Calculated properties

compound  case  method  remark  computed band gap [eV]
trirutile WV2O6(001) surface  8.6 Å film  HSE  doubtful  1.51